Computed values

Crystal, Symmetry, Case, Functional, Remark, Theoretical Eg (direct) [eV], experimental value
Li2In2GeSe6, Cc, structure relaxed with r2SCAN+rVV10, DD-RSH-CAM with spin-orbit coupling, -, 2.60, band gap = 2.3 eV
Ga4SnS7, Pc, with r2SCAN cell and atomic positions, G0W0@PBE, -, 3.70, band gap = 3.1 eV (monoclinic)
matlockite-type BaClF, P4/nmm, -, B3LYP, -, 7.24, -
hexagonal P4O10, -, -, r2SCAN+D3, -, 6.56, -
Ga2Sn2S5, Pna2_1, with r2SCAN cell and atomic positions, HISS, -, 2.64, -
NdPO4, P21/c, -, AM05, 4f levels left out, 5.85, -
Pb3O4, P4_2/mbc, -, HSE06+D3, -, 2.26, -
Cs3Nb2AsSe11, Cc, structure relaxed with r2SCAN+rVV10, G0W0@PBE, -, 2.34, -